When ZnCd3As8 (P-3m1) is calculated with r2SCAN+rVV10 (remark: doubtful: it includes the strain energy of another functional's geometry), the energy of mixing from CdAs2 and ZnAs2 in the P-3m1 structure is 11.01 meV/atom.